{"formula": "Y3C2 (11-20) surface", "sg": "#164", "case": "d_slab = 5.4 Å", "xc": "DFT (r2SCAN)", "average nearest-neighbor distance [Å]": 2.311, "extent of the slab's atomic coordinates along the surface normal [Å]": 3.544, "smallest interatomic separation [Å]": 2.237}
{"formula": "Co3GaAl2 (110) surface", "sg": "#123", "case": "d_slab = 8.0 Å", "xc": "DFT-PBEsol", "average nearest-neighbor distance [Å]": 2.410, "extent of the slab's atomic coordinates along the surface normal [Å]": 6.445, "smallest interatomic separation [Å]": 2.365}
{"formula": "HfIr2In (100) surface", "sg": "#139", "case": "d_slab = 6.4 Å", "xc": "DFT (r2SCAN)", "average nearest-neighbor distance [Å]": 2.723, "extent of the slab's atomic coordinates along the surface normal [Å]": 5.265, "smallest interatomic separation [Å]": 2.644}
{"formula": "IrAsTe", "case": "film, in (010) orientation,, t ≈ 12 Å, outermost Te atoms replaced with S", "xc": "DFT-PBEsol", "average nearest-neighbor distance [Å]": 2.445, "thickness t measured between outermost atomic centres [Å]": 10.04, "dNN between a substituted site and the rest of the film [Å]": 2.389}
{"formula": "CoCu (100) surface", "sg": "#129", "case": "d_slab = 7.1 Å", "xc": "DFT-PBEsol", "average nearest-neighbor distance [Å]": 2.381, "extent of the slab's atomic coordinates along the surface normal [Å]": 5.380, "smallest interatomic separation [Å]": 2.311}
{"formula": "LaAg4Al2 (100) surface", "sg": "#139", "case": "d_slab = 3.5 Å", "xc": "DFT (r2SCAN)", "average nearest-neighbor distance [Å]": 2.838, "extent of the slab's atomic coordinates along the surface normal [Å]": 2.757, "smallest interatomic separation [Å]": 2.731}
{"formula": "YbFe2 (10-10) surface", "sg": "#194", "case": "d_slab = 4.3 Å", "xc": "DFT-PBEsol", "average nearest-neighbor distance [Å]": 2.492, "extent of the slab's atomic coordinates along the surface normal [Å]": 3.382, "smallest interatomic separation [Å]": 2.249}
{"formula": "MgLaGa2Al (100) surface", "sg": "#119", "case": "d_slab = 6.5 Å", "xc": "DFT (r2SCAN)", "average nearest-neighbor distance [Å]": 2.733, "extent of the slab's atomic coordinates along the surface normal [Å]": 4.707, "smallest interatomic separation [Å]": 2.523}